Computed values

Compound & Symmetry & System & Theory & Remark & Length of the most stretched Zn–O bond at 14% biaxial strain [Å] & Length of the most stretched Zn–O bond at 15% biaxial strain [Å] & Length of the most stretched Zn–O bond at 16% biaxial strain [Å] \\
\hline
ZnO & P63mc & wurtzite structure, in biaxial tension in (10-10), equal strains in the plane, free along its normal & r2SCAN meta-GGA & past the first instability in r2SCAN & 2.220 & 2.281 & 2.658 \\